First-principles data

otherwise hydrogen-terminated Ge(001) 2x1 surface, reaction Ge2H6(g) → GeH3* + GeH3* (dissociative adsorption) at the two atoms of one dimer (bare Ge and bare Ge), 2.56 nm² surface cell; r2SCAN+rVV10; Ge-Ge distance at the transition state (a bond that the reaction forms, shorter of two): 2.70 Å; Ge-Ge distance at the transition state (a bond that the reaction forms, longer of two): 2.83 Å; TS bond length of the Ge–Ge bond that is cleaved: 2.63 Å; lower bound on ν‡ (imaginary mode, absolute value): 164 cm-1
otherwise H-covered Si(001)-2×1, reaction GeCl4(g) → GeCl3* + Cl* (dissociative adsorption) at the two atoms of one dimer (bare Ge and bare Ge), 2.36 nm² cell; r2SCAN+rVV10; d(Ge–Ge) at the TS (bond formed): 3.40 Å; d(Cl–Ge) at the TS (bond formed): 2.57 Å; d(Ge–Cl) at the TS (bond cleaved): 2.24 Å; lower bound on ν‡ (imaginary mode, absolute value): 87 cm-1